First-principles data

According to r²SCAN, SrPt₂GaGe (P4/nmm, No. 129) (remark: elastically unstable) has an elastic constant (C11) of 158 GPa, an elastic constant (C12) of 65.0 GPa, an elastic constant (C13) of 95.5 GPa, an elastic constant (C33) of 143 GPa, an elastic constant (C44) of 35.0 GPa and an elastic constant (C66) of -3.9 GPa.